First-principles data

- amine-functionalized monoclinic HfO2(001) bearing 3.8 bridging NH2 and 3.8 bridging OH groups per square nanometer, reaction [C4H9S]* + HfCl4 → Cl* + [C4H9S]HfCl3 at a full inhibitor layer of butanethiol (bound by BuSH + NH2* → C4H9S* + NH3; 3.8 per nm²), 1.06 nm² supercell: r2SCAN+rVV10 (remark: not checked against measurements; in the adsorbed product the ligand only bridges to the surface; the slab has a lower form) reaction energy from the separated reactants to the adsorbed products 0.21 eV